{"formula": "S-atom loss on electron ionization of gaseous PtS₂ (products: PtS⁺ + S + 2 e⁻)", "xc": "r²SCAN-D4//ωB97X-D3(BJ)", "remark": "not checked against measurements", "Eth (thermochemical, 0 K) [eV]": 13.27}
{"formula": "slab model of the orthorhombic Pca21 ZrO₂ (011) surface (free-standing, 8 cation layers)", "case": "P along c, 1 Cl⁻ added to the P+ surface and 1 H⁺ to the P− surface per 38 Å²", "xc": "r²SCAN+rVV10", "remark": "not checked against measurements; sensitive to the arrangement of H; the k-mesh can miss a band edge", "ionisation energy of the positively polarised face [eV]": 8.40, "IE of the P⁻ face [eV]": 5.78, "electron affinity (EA) on the face with positive polarisation charge [eV]": 4.58, "electron affinity (EA) on the face with negative polarisation charge [eV]": 1.96, "calculated Eg (counting any surface states) [eV]": 3.82}
{"formula": "elementary step *PF → *F + *P on the Al-terminated (100) surface of RuAl", "xc": "r²SCAN+rVV10//rev-vdW-DF2", "remark": "not checked against measurements", "energy of reaction with all species adsorbed separately [eV]": -2.40}
{"formula": "C + O dissociation channel of the isolated CO molecule", "xc": "PBE0-D3(BJ)//ωB97X-D3(BJ)", "remark": "not checked against measurements", "dissociation energy at 0 K [eV]": 10.92}